[r2SCAN+D3(BJ)] Sb2Ga2STeSe4 [#8] (remark: doubtful: the cell and its end members may not have kept one structure): energy of mixing from Sb2Ga2SSe5 and Sb2Ga2STe5 in the Cm structure = 7.672 meV/atom